Simulation summary

At the HSE06 with spin–orbit coupling level, electron transport in Cd$_4$Te$_3$Se in R3m, #160 shows a highest power factor over relaxation time (300 K) of 1.3 ×10¹⁰ W/(m K² s), a highest power factor over relaxation time (600 K) of 3.4 ×10¹⁰ W/(m K² s) and a highest power factor over relaxation time (900 K) of 6.2 ×10¹⁰ W/(m K² s).
According to r2SCAN with spin–orbit coupling, electron transport in CuLiO in I4/mmm, #139 has a highest power factor over relaxation time (300 K) of 6.3 ×10¹⁰ W/(m K² s), a highest power factor over relaxation time (600 K) of 18 ×10¹⁰ W/(m K² s) and a highest power factor over relaxation time (900 K) of 34 ×10¹⁰ W/(m K² s).
At the r2SCAN with spin–orbit coupling level, holes in ScAlSe3 in Ama2 shows a highest power factor over relaxation time (300 K) of 5.1 ×10¹⁰ W/(m K² s), a highest power factor over relaxation time (600 K) of 10 ×10¹⁰ W/(m K² s) and a highest power factor over relaxation time (900 K) of 16 ×10¹⁰ W/(m K² s).
According to r2SCAN with spin–orbit coupling, positive charge carriers (holes) in AlNa$_3$P$_2$ in Ibam, #72 has a highest power factor over relaxation time (300 K) of 22 ×10¹⁰ W/(m K² s), a highest power factor over relaxation time (600 K) of 48 ×10¹⁰ W/(m K² s) and a highest power factor over relaxation time (900 K) of 58 ×10¹⁰ W/(m K² s).